Computed values

At the DFT-r2SCAN level, the (101) Zr3RuFe2 surface [P4/mmm] (9.0 Å film) (remark: doubtful) shows a surface energy of 2.22 J/m2.
According to PET-OMat-S (machine-learned potential), a neutral Se-site vacancy (site 3 of 5) in SnGe7Se7Te [Pmm2] (32-atom cell, from the pure elements) has a formation energy of 1.75 eV.
At the r2SCAN+SOC level, Ga-site Cu in BaAu2GaGe [Cmme] (1 in 6) (remark: doubtful: it includes the strain energy of another functional's geometry) shows a substitution energy of 0.91 eV.
According to DFT-PBEsol, Zr4Co4AlGa [C2/m] (remark: doubtful: it relaxed to a cell whose proportions differ from the given one's by over 8%) has a volume of 15.4 Å³/atom.